First-principles data

compound  space group  method  volume [Å³ per atom]
ordered Mg<sub>0.5</sub>Zn<sub>0.5</sub>Te  P-4m2, tetragonal  PBEsol  30.5